Within LAK on r2SCAN geometries, an O atom (bonded to 1 In, 2 Ga and 1 Zn; 3.82 Å from the defect) at interstitial H (charge -1; as H on metal; nearest metals Zn at 1.7 Å, Ga at 1.9 Å, In at 3.0 Å, In at 3.3 Å and Zn at 3.4 Å) in amorphous InGaZnO$_4$ (remark: such values missed their lab check; a learned potential made the glass; usually not the lowest form at this charge) is found to have a ¹⁷O quadrupolar coupling constant C_Q of -2.23 MHz.